Computed values

## BiGaRh<sub>2</sub>Nb<sub>2</sub> (I-42d)
DFT (r2SCAN) results
electron effective mass in the ab plane: 0.25 m_e
electron effective mass along c: 0.61 m_e

## K2Sr(SO4)2 (R-3m)
r²SCAN with spin–orbit coupling results
valence-band spin splitting: 0.00 meV
valence-band spin-splitting coefficient α: 0.00 eV Å
conduction-band spin splitting: 0.00 meV
conduction band spin splitting parameter α<sub>c</sub>: 0.00 eV Å